Dissolved Sc in Mo2C (Pbcn) (rich limits set by the pure elements or spontaneous vacancies, ignoring other compounds) was studied in RPBE on r2SCAN geometries (remark: the same calculation in r2SCAN missed its lab check), where its equilibrium E_a for Mo-vacancy-assisted diffusion from the ground-state site, Mo-rich equals 5.01 eV and its activation energy for Mo-vacancy-mediated diffusion at equilibrium under C-rich conditions, referenced to the most stable site equals 4.73 eV.